Calculations on a Ge dangling bond (backed by three O) with added O near the interface of GeO2 on Ge(001) (distance from interface 2 into the amorphous GeO2: 3.6 Å) with HISS (remark: one site in one model; a lower structure may be missing; the passivant also bonds to other atoms; its rebonding leaves an atom further out short of a bond; the same calculation in HSE06 missed its lab check) yield a thermodynamic transition level ε(+1/0) relative to the Ge valence band maximum of 0.39 eV and a thermodynamic transition level ε(0/-1) relative to the Ge valence band maximum of 0.68 eV.